Calculated properties

vanadium- and nitrogen-doped TiO2 anatase (1 V in place of titanium and 1 N in place of oxygen in 16 formula units), lowest-energy configuration found, zero stress, space group Pm, axes of the ideal anatase cell with a ≤ b | LDA (remark: not checked against measurements; includes local shifts around the defects) | average a-axis polar displacement of titanium atoms 0.000 Å | average Ti polar off-centering along b 0.003 Å | average polar shift of Ti in the c direction 0.002 Å | point-charge polarization with formal ionic charges 4.5 μC cm⁻²